vdW-DF-cx run on La5CoAu2 [Pbam] finished: DOS near EF (about ±0.4 eV) = 1.078 states/eV per atom